DFT results

Calculations on MgF2 (P-62m) with r2SCAN yield a density of 3.73 g/cm³, an energy above competing phases of 250 meV/atom and a cohesive energy of 4.74 eV/atom. Measurements on MgF2 (P42/mnm) find a density of 3.13 g/cm³ (293 K) and a cohesive energy of 336.82 kcal/mol (single crystal, atomization enthalpy at 298.15 K).
Calculations on Pd2Al3O7 (P3) with r2SCAN yield a density of 5.80 g/cm³, an energy above competing phases of 86 meV/atom, a cohesive energy of 5.42 eV/atom and a states at Fermi level of 0.06 per eV per atom.
With r2SCAN, we obtain for VNiPt2 (I4/mmm) a density of 15.37 g/cm³, an energy above competing phases of -34 meV/atom, a cohesive energy of 5.67 eV/atom and a states at Fermi level of 0.80 per eV per atom.
With r2SCAN, we obtain for GdCu2InCr8S16 (R3m) a density of 4.20 g/cm³ and a cohesive energy of 4.25 eV/atom.
Calculations on BaCoTe3 (P2_1/c) with r2SCAN yield a density of 6.09 g/cm³, an energy above competing phases of 42 meV/atom, a cohesive energy of 3.62 eV/atom and a states at Fermi level of 0.32 per eV per atom.
Calculations on MoB2O6 (Cm) with r2SCAN yield a density of 2.68 g/cm³, an energy above competing phases of 100 meV/atom and a cohesive energy of 6.13 eV/atom.
Calculations on V2WO8 (Cm) with r2SCAN yield a density of 4.81 g/cm³, an energy above competing phases of 25 meV/atom and a cohesive energy of 6.03 eV/atom.
With r²SCAN+rVV10, we obtain for Zn2Sn2As3P (P222_1) a density of 5.33 g/cm³, an energy above competing phases of 4 meV/atom and a cohesive energy of 3.13 eV/atom.
Calculations on KAsN2 (I-42d) with r2SCAN yield a density of 4.08 g/cm³ and a cohesive energy of 3.35 eV/atom.
With r2SCAN, we obtain for Mn2PtAl (P63/mmc) a density of 9.32 g/cm³, an energy above competing phases of 71 meV/atom, a cohesive energy of 4.49 eV/atom and a states at Fermi level of 0.46 per eV per atom.
With r²SCAN+rVV10, we obtain for Cu2CTe3 (P2_1/m) a density of 6.37 g/cm³, an energy above competing phases of 55 meV/atom, a cohesive energy of 3.91 eV/atom and a states at Fermi level of 0.27 per eV per atom.
Calculations on ZrTaV2Se6 (P2_1/m) with r²SCAN+rVV10 yield a density of 6.59 g/cm³, an energy above competing phases of 61 meV/atom, a cohesive energy of 5.18 eV/atom and a states at Fermi level of 0.17 per eV per atom.
Calculations on MnFe3Si4 (R3) with r2SCAN yield a density of 6.25 g/cm³, an energy above competing phases of 24 meV/atom, a cohesive energy of 4.77 eV/atom and a states at Fermi level of 0.53 per eV per atom.
With r²SCAN+rVV10, we obtain for NiSe4 (P2_1) a density of 5.42 g/cm³, a cohesive energy of 3.32 eV/atom and a states at Fermi level of 0.067 per eV per atom.
Calculations on Cu2MnHfS4 (C2/m) with r²SCAN+rVV10 yield a density of 5.62 g/cm³, an energy above competing phases of 18 meV/atom and a cohesive energy of 4.86 eV/atom.
With r²SCAN+rVV10, we obtain for Cs6GaBi3 (P21/m) a density of 5.46 g/cm³ and a cohesive energy of 2.09 eV/atom.